compound & space group & case & theory & remark & result \\
\hline
wurtzite AlN & P63mc & Sr on Al's site, charge 0, spin 1/2, about Cs symmetry, nucleus: Sr with 5 N at 2.28 to 2.95 Å, part of the defect, 2.28 Å from the atom with the most spin & r2SCAN on HSE06 geometries & the isotropic part lacks core polarization & isotropic ⁸⁷Sr hyperfine coupling a -0.07 MHz; axial ⁸⁷Sr hyperfine coupling b (A∥ = a + 2b) -15.8 MHz \\
amorphous HfO$_{2}$ with 6.7 OH groups/nm² & - & C atom (in C12H33HfN4; bonded to 3 H and N; one of 4 alike) of reacted Hf(NEtMe)4 (turned into C12H33HfN4 (with H from the slab, on O)), surface concentration Γ = 0.42 nm⁻² & r2SCAN+rVV10 & one small patch, and a learned potential made the glass; other products may be lower & shortest bond length C-H 1.09 Å; longest bond length C-H 1.10 Å; bond length C-N 1.44 Å; height above the adsorbate-free surface's top heavy atom 1.2 Å \\
a-InGaO (In:Ga = 2:1) & - & In atom (bonded to 5 O at 2.07 to 2.13 Å), defect-free quenched configuration #8 & r²SCAN & such values missed their lab check, which had only other elements; a learned potential made the glass; the sign means little, as η is near 1 & quadrupole coupling C_Q of ¹¹⁵In 149 MHz; field-gradient asymmetry η 0.91 \\
a-InGaO (In:Ga = 1:1) & - & O atom (neighbours Ga at 2.01 Å (which has 5 O), In at 2.16 Å (5 O), In at 2.24 Å (4 O), In at 2.34 Å (6 O); 2.62 Å from the defect) at an O vacancy (charge +2; the missing O was bonded to 2 In and 1 Ga; nearest metals In at 2.3 Å, In at 2.4 Å, Ga at 3.3 Å, In at 3.4 Å and In at 3.6 Å) & r2SCAN with half a core hole & such values missed their lab check; a learned potential made the glass & shift of the onset of the O K-edge absorption (relative to the same atom without the defect) -0.64 eV; shift of the centroid of the O K-edge absorption (relative to the same atom without the defect) -0.36 eV \\
isolated F adatom on Rh(110) & - & - & transition-state theory on PBEsol & the same calculation in r2SCAN+rVV10 missed its lab check on barriers & rate per path of hopping in the easiest direction (25 °C) 1.5e+10 s⁻¹; rate per path of hopping in the easiest direction (100 °C) 5.2e+10 s⁻¹; rate per path of hopping in the easiest direction (250 °C) 2.2e+11 s⁻¹ \\
a 5-layer stack of BN in Ab Ca Ac Ba Ab stacking & - & sites lettered from the bottom, anions in capitals & optB86b-vdW & not checked against measurements; this method probably binds layers somewhat too strongly & interlayer binding energy (per interface) 25.45 meV/Å² \\
amorphous Hf2Si2O5N2 & - & reaction Hf-O + H2 → Hf-H + H-O of one molecule with one Hf-O bond, at one 2.17 Å bond picked as typical, with the attacked Hf bonded to 6 O and 1 N, and the leaving O to 1 Si and 2 Hf at angles of 98° and 121° to the bond & PBE0-D3(BJ) on r2SCAN+rVV10 geometries & a learned potential made the glass & computed gap of the cell at Γ (before the molecule comes) 5.32 eV; computed gap of the cell at Γ (with the molecule beside it, before it reacts) 5.33 eV \\
otherwise hydrogen-terminated Si(110) surface & - & band of the bend of GeH bonded to three Si (2 modes per cell) at the reacting site before the step Cl* + H* → HCl(g) (at two top atoms that face each other across a trough (Ge-Cl and Ge-H)), in-plane cell area of 1.3 nm² & r2SCAN+rVV10 & not checked against measurements & infrared intensity (per cell, field normal to the surface) 1.1 km/mol \\
low-cristobalite SiO$_{2}$(101) (single-silanol coverage: 4.9 nm⁻²) & - & band of the Si-O stretch of OH bonded to Si (mixed with the bend of OH bonded to Si; motion of the slab's own bonds; the lower in wavenumber of 2 such; 2 modes per cell) at the reacting site after the step O-Ru(C5H5)* + H2O + H2O → O-Ru(OH)* + CpH + H2O (earlier: RuCp2 binds at O-H and loses Cp as CpH), in-plane cell area of 1.6 nm² & rev-vdW-DF2 & such values missed their lab check in r2SCAN+rVV10; the product may have lower forms & harmonic wavenumber (intensity-weighted mean) 861 cm-1 \\
HfSi$_{2}$ & Cmcm, #63 & isolated 3.89 nm thick (010) slab, slab of 26 atomic planes cleaved to leave Si 2.10 Å above the underlying Hf plane on each face, conduction along [001] at 300 K & RPBE on rescaled r2SCAN geometries & not checked against measurements & ballistic conductance per width (Fermi level shifted by -0.2 eV) 19.8 G₀/nm; ballistic conductance per width (Fermi level shifted by -0.1 eV) 20.1 G₀/nm; ballistic conductance per width (Fermi level shifted by +0.1 eV) 21.9 G₀/nm; ballistic conductance per width (Fermi level shifted by +0.2 eV) 24.2 G₀/nm \\
2H-MoTe2 (P63/mmc) with Ta on 4.17% of the Mo sites (5.4×10²⁰ cm⁻³) & - & bulk layered crystal, periodic array of neutral dopants, at the undoped r2SCAN+rVV10 lattice, no spin-orbit coupling & r2SCAN on r2SCAN+rVV10 geometries & the same calculation in HSE06 missed its lab check & optical effective mass (undoped host with as many holes in rigid bands) 1.25 m_e; unscreened plasma energy (undoped host with as many holes in rigid bands) 0.774 eV \\
ordered Hf$_{0.5}$Zr$_{0.5}$O$_{2}$ & Pc, #7 & Si–Si defect pair (SiHf–SiHf), polar orthorhombic phase, Hf and Zr in alternate (001) planes, charge 0, C1 symmetry, local vibrational mode: the 3rd highest of 3 found about its light atoms, mostly of atoms other than the defect's Si and Si & r²SCAN & may lie within the host's longitudinal optical band & share of the mode's kinetic energy (on an O 1.76 Å from the defect's Si) 0.03; share of the mode's kinetic energy (on the defect's Si with the longer distance to its nearest O) 0.03 \\
transition state for gas-phase ligand exchange between B(CH$_{2}$CH$_{3}$)$_{2}$(CH$_{3}$) and Zn(C$_{2}$H$_{5}$)$_{2}$ to give B(CH$_{2}$CH$_{3}$)$_{3}$ and Zn(C$_{2}$H$_{5}$)(CH$_{3}$) & - & reaction step 2 of 2 on the singlet potential energy surface & ωB97X-D3(BJ) & - & magnitude of the imaginary frequency 199 cm-1; B-Zn distance (additional bond between the two reactants) 2.27 Å; B-Zn Mayer bond order (additional bond between the two reactants) 0.14; total Hirshfeld charge on the first reactant's atoms -0.20 e \\
amorphous In-Ga-Zn oxide (In:Ga:Zn = 1:1:2) & - & Ga atom (neighbours O at 1.81, 1.86, 1.87 and 1.88 Å; nearest metal Ga at 3.06 Å; 2.45 Å from the defect) at interstitial H (charge +1; as a hydroxyl; nearest metals Ga at 2.5 Å, Zn at 2.6 Å, Ga at 2.7 Å, In at 2.7 Å and In at 2.8 Å) & r²SCAN & not checked against measurements; a learned potential made the glass; includes a lasting rearrangement of the glass; without the cell's charged background, about 0.2 eV higher per unit of positive charge; with the core hole its sign may differ & initial-state Ga 1s binding-energy shift (relative to its element's mean in the defect-free film) 0.42 eV; initial-state Ga 1s binding-energy shift (relative to the same atom without the defect) 0.48 eV \\
CoYGe$_{2}$ & Cmcm, #63 & monocrystalline, zero surface specularity, mean over crystallographic orientations & r2SCAN + a Boltzmann size-effect model & not checked against measurements; its bulk resistivity comes from a calculation that missed its lab check & square-wire resistivity at 295 K (5 nm wide) 71.1 μΩ cm; square-wire resistivity at 295 K (10 nm wide) 49.7 μΩ cm; square-wire resistivity at 295 K (20 nm wide) 39.2 μΩ cm; square-wire resistivity at 295 K (50 nm wide) 33.3 μΩ cm \\
shorted MIM structure with rhodium-terminated RhAl(001) plates and a (001)-oriented P4mm PbZr$_{0.5}$Ti$_{0.5}$O$_{3}$ insulator & - & 17 cation planes thick, ending in PbO, ordered alloy, CsCl-type RhAl strained to fit the film, abrupt single-domain model, planes counted from the interface that the polarization points away from & r2SCAN+rVV10 & not checked against measurements; the electrode is strained by up to 5.2% & mean cation Bader charge in cation plane 7 1.40 e; mean cation Bader charge in cation plane 8 2.46 e; mean cation Bader charge in cation plane 9 1.40 e; mean cation Bader charge in cation plane 10 2.46 e; mean cation Bader charge in cation plane 11 1.40 e; mean cation Bader charge in cation plane 12 2.46 e \\